First-principles data

At the r²SCAN level, wurtzite-type GaN with gadolinium substituted on 8.33% of the cation sites ((0001) thin film under +3% biaxial strain, one quasirandom Ga₄₄Gd₄N₄₈ supercell, monodomain state) (remark: the same calculation in r2SCAN+rVV10 missed its lab check) shows a piezoelectric charge constant d33,f of a clamped film, perpendicular to the film plane of 4.83 pm/V.
According to PBEsol, polar orthorhombic (Pca21) HfO2 with Sc on 6.25% of the cation sites and compensating vacancies on 1.56% of the O sites ((111) film at +3% biaxial strain, one quasi-random Hf30Sc2O63 cell, single domain, axis 1 the long one and 3 along the polarization as counted from fluorite) (remark: not checked against measurements; functionals disagree widely) has a piezoelectric charge constant d33,f of a clamped film, perpendicular to the film plane of 2.09 pm/V.
At the PBEsol level, polar orthorhombic (Pca21) Hf₀.₅Zr₀.₅O₂ with Sn on 6.25% of the cation sites (film orientation (001), biaxial strain +2%, alloy model: one Hf₁₅Zr₁₅Sn₂O₆₄ SQS, domain state: single, tensor axes: 1 = long axis, 3 = P direction from the fluorite reference) (remark: not checked against measurements) shows a piezoelectric charge constant d33,f of a clamped film, perpendicular to the film plane of -6.98 pm/V.
According to PBEsol, polar Pca2₁ HfO₂ containing Ba on 3.12% of cation sites together with compensating O-site vacancies on 1.56% of O sites (film orientation (111), biaxial strain +1%, alloy model: one Hf₃₁BaO₆₃ SQS, domain state: single, tensor axes: 1 = long axis, 3 = P direction from the fluorite reference) (remark: not checked against measurements) has a piezoelectric charge constant d33,f of a clamped film, perpendicular to the film plane of -1.89 pm/V.
At the PBEsol level, polar Pca2₁ HfO₂ containing In on 6.25% of cation sites together with compensating O-site vacancies on 1.56% of O sites (film orientation (111), biaxial strain 0%, alloy model: one Hf₃₀In₂O₆₃ SQS, domain state: single, tensor axes: 1 = long axis, 3 = P direction from the fluorite reference) (remark: not checked against measurements) shows a piezoelectric charge constant d33,f of a clamped film, perpendicular to the film plane of -1.66 pm/V.
According to LDA, wurtzite AlN alloyed with Zn and Hf at 16.7% and 16.7% of the cation sites, respectively ((0001) thin film under +3% biaxial strain, one quasirandom Al₃₂Zn₈Hf₈N₄₈ supercell, monodomain state) (remark: the same calculation in r2SCAN+rVV10 missed its lab check) has a piezoelectric charge constant d33,f of a clamped film, perpendicular to the film plane of 17.59 pm/V.
According to PBEsol, wurtzite AlN with Ca on 16.7% of the cation sites and Hf on 16.7% of the cation sites ((0001) film at +3% biaxial strain, one quasi-random Al32Ca8Hf8N48 cell, single domain) (remark: the same calculation in r2SCAN+rVV10 missed its lab check) has a piezoelectric charge constant d33,f of a clamped film, perpendicular to the film plane of 18.50 pm/V.
At the r2SCAN+rVV10 level, polar orthorhombic (Pca21) Hf0.5Zr0.5O2 with Be on 3.12% of the cation sites and compensating vacancies on 1.56% of the O sites ((001) film at +2% biaxial strain, one quasi-random Zr16Hf15BeO63 cell, single domain, axis 1 the long one and 3 along the polarization as counted from fluorite) (remark: not checked against measurements) shows a piezoelectric charge constant d33,f of a clamped film, perpendicular to the film plane of -5.58 pm/V.